Computed values

[r²SCAN+rVV10] BeHI (P2₁/c): net magnetic moment μ = 0.00 Bohr magnetons per atom
[r²SCAN, from the optical spectrum] Heusler Pd₂HfSn (Fm3̄m): ω_p,intra = 4.34 eV
[a learned potential, at 300 K with vibrations, on a structure that the potential relaxed and DFT didn't] La₅Ni₂Ru₃ intermetallic (I2₁3): MLIP atomic volume at 300 K with phonon contributions = 23.00 A^3/atom
[r²SCAN+U] TiOF (P4/mmm): theoretical density = 4.09 g/cm^3, ΔE vs. competing phases = 50 meV/atom, N(E_F) = 0.07 per eV per atom [experiment: TiOF (rutile, P42/mnm): density = 4.22 g/cm³ (X-ray density, X-ray cell)]
[r2SCAN meta-GGA] RhIr2PtAl4 (P4/mmm): theoretical density = 12.06 g/cm^3, ΔE vs. competing phases = 54 meV/atom, E_coh = 6.00 eV per atom, N(E_F) = 0.31 per eV per atom
[r2SCAN meta-GGA] Th₂GeAs (P4/mmm): minimum over directions of the r2SCAN phonon-limited resistivity ρ at 300 K = 20.25 μΩ cm, resistivity anisotropy ρ_max/ρ_min (r2SCAN) = 1.1, phonon-limited resistivity at 77 K from the Ziman formula (r2SCAN) = 3.74 μΩ cm, r2SCAN phonon-limited TCR at 300 K = 0.354 % per K, Drude momentum relaxation time at T = 300 K calculated with r²SCAN = 15.1 fs, ħω_p (r²SCAN) = 3.87 eV
[HSE06 hybrid DFT] silver bismuth selenide (AgBiSe₂) (I4₁/amd): calculated E_g (direct) = 0.39 eV
[r²SCAN+rVV10] WOCl₂ (C2/m), wavelength: 760, thickness: 10: smallest principal plasma frequency ħω_p = 0.46 eV, spectral width of the transparent region above the lowest plasmon frequency = 1.04 eV, reflectance R at λ = 760 nm = 51 %, −ε′/ε″ (760 nm) = 0.24, CIE 1976 lightness (L*) = 67, a* (CIE 1976 L*a*b*) = -7